DFT-PBE run on HfSiC2(11-20) surface (P3m1, trigonal), 8.2 Å thin film finished: calculated minimum vertical band gap = 0.622 eV
HSEsol run on Sb2SeTe2 (Cm), (010) surface, 8.4 Å film finished: ionization potential = 5.38 eV
MACE-MPA-0+D3(BJ) (machine-learned potential) run on In2GaP3(11-20) surface (P3m1, trigonal), 6.1 Å thin film finished: surface energy per unit area = 0.79 J/m²
DFT-PBEsol run on 15R-zinc sulfide(11-20) surface, 7.6 Å thin film finished: electron affinity (EA) = 3.52 eV [measured: ZnS (phase not stated): electron affinity = 4 eV]
MACE-MPA-0 (machine-learned potential) run on Au2CuIn (P4/mmm), neutral In-on-Au antisite, under +1% of biaxial strain in the (001) plane, 32-atom cell, from the pure elements finished: formation energy E_f = 0.43 eV
DFT-PBE run on BiSb (bismuth antimonide) (P21/m, monoclinic) finished: closest atom–atom distance = 2.961 Å
RPBE run on Li2Bi2Se3S(100) surface (Imm2, orthorhombic), 14.0 Å thin film finished: calculated minimum vertical band gap = 0.811 eV
PET-OMat-S (machine-learned potential) run on Li3InGa (R3m, rhombohedral) finished: bulk modulus K = 35 GPa
hybrid DFT (HSE06) run on Cd2GeSiO6 (R3, rhombohedral), Ga_{Si}, 1 out of 4 finished: calculated largest gap near EF = 3.328 eV, calculated highest occupied to lowest unoccupied eigenvalue gap = 0.000 eV, net magnetic moment of the simulation cell (spin only) = 1 μ_B, highest spin magnetic moment among all atomic sites = 0.106 μ_B
DFT (r2SCAN) run on VO2(B) (C2/m), (100) surface, 17.2 Å film finished: mean density of states in a window of roughly ±0.4 eV centred on EF = 0.316 states/eV per atom, spin polarization ratio near the Fermi energy = 98.83 %, highest spin magnetic moment among all atomic sites = 1.149 μ_B
PET-MAD-S 1.6 (machine-learned potential) run on zinc-blende gallium nitride (F-43m, cubic), Si_{Ga}, 1 out of 16 finished: energy of substitution = -1.52 eV
DFT-PBEsol run on ScAlN2(010) surface (Cm, monoclinic), 5.1 Å thin film (remark: doubtful: it includes the strain energy of another functional's geometry) finished: surface energy per unit area = 1.97 J/m²